Calculated properties

According to DFT (PBEsol), a (1 1 0)-oriented surface of orthorhombic Mg2GeO4 (magnesium orthogermanate) (space group Pbam) (8.9 Å film) has a valence band maximum below the vacuum level of 5.03 eV.

At the r2SCAN+D3(BJ) level, an orthorhombic ordered Sc0.6Ga0.4N(0 1 0) slab (space group Immm) (8.9 Å film) shows a valence band maximum below the vacuum level of 4.20 eV.

At the MS1 level, a V_Te^× center (site 7 of 9) in a sheet of Bi3InSb2Te9 (30-atom cell) shows a valence band maximum below the vacuum level of 4.83 eV.

At the LAK level, the (100) surface of Hg3SSe2 (space group Cmc21) (19.2 Å film) shows a valence band maximum below the vacuum level of 5.59 eV.

At the DFT (LDA) level, a two-dimensional crystal of ZrS2Br2 shows a valence band maximum below the vacuum level of 6.34 eV.

According to hybrid DFT (HSE06), the (010) surface of Ag2SiSe3 (space group Cmc21) (10.8 Å film) has a valence band maximum below the vacuum level of 5.96 eV.

At the DFT (PBEsol) level, a (11-20)-oriented surface of hexagonal NaSe (sodium diselenide) (space group P6_3/mmc) (11.6 Å film) shows a valence band maximum below the vacuum level of 4.15 eV.

According to HSE12, a rhombohedral BeHgS2(11-20) slab (space group R3m) (7.5 Å film) has a valence band maximum below the vacuum level of 6.64 eV.